HfSiO4 covered by Mn3Ru by r²SCAN (remark: a learned potential made the glass; this method failed a lab check: effective work function on HfO₂) → Φm,eff 4.50 eV